| Compound | Symmetry | Case | Functional | Result |
|---|---|---|---|---|
| G-La₂Si₂O₇ | - | - | DFT (r2SCAN) | La root mean square displacement (1D RMSD) at 0 K 0.034 Å; Si root mean square displacement (1D RMSD) at 0 K 0.042 Å; O root mean square displacement (1D RMSD) at 0 K 0.061 Å |
| MgPtSi | Pnma | - | DFT (r2SCAN) | Mg root mean square displacement (1D RMSD) at 298 K 0.100 Å; Pt root mean square displacement (1D RMSD) at 298 K 0.090 Å; Si root mean square displacement (1D RMSD) at 298 K 0.086 Å |
| KY₂CuS₄ | Cmcm | - | DFT (r2SCAN) | mass-specific isochoric heat capacity at 298 K 0.453 kJ/(kg K) |
| Zr3AlN | Cmcm | at 300 K | DFT (r2SCAN) | percentage ratio of third-order to harmonic forces under classical thermal sampling 13; percent 4-phonon contribution to τ⁻¹ of heat-carrying phonons 3; percentage of lattice thermal conductivity from wave-like tunnelling 1 |